{"formula": "Cs3Rb2CuSb2", "sg": "R-3m", "case": "+4.5% shear strain between [0001] and [11-20]", "xc": "r2SCAN", "lowest optical phonon frequency at Γ (imaginary shown as negative) [cm^-1]": 31.65, "average electronic part of the relative permittivity": 6.068, "isotropically averaged refractive index n(λ → ∞)": 2.463}
{"formula": "pyrochlore Lu2O7Ti2", "case": "-0.5% strain applied along the [001] axis", "xc": "DD-RSH-CAM", "theoretical VBM–CBM gap [eV]": 5.47}
{"formula": "cubic F6PdSr", "sg": "Fm-3m", "case": "+3% biaxial strain parallel to (001), zero out-of-plane strain", "xc": "HSE06", "theoretical VBM–CBM gap [eV]": 4.42}
{"formula": "tetragonal AuC2Cs", "sg": "P4/mmm", "xc": "PBEsol", "V/N [Å³/atom]": 29.2}
{"formula": "NbPd", "sg": "P4/nmm", "xc": "r2SCAN", "E_f [eV per atom]": -0.30}
{"formula": "rhombohedral HgMg3S3Se", "sg": "R3m", "xc": "r²SCAN+D3(BJ)", "theoretical smallest direct gap [eV]": 1.577}
{"formula": "CaRuGa2", "sg": "P4/mmm", "xc": "HSE06", "theoretical VBM–CBM gap [eV]": 0.00}
{"formula": "monoclinic GeSiW", "sg": "C2/m", "xc": "r2SCAN", "ρ(300 K) [μΩ-cm]": 16.1}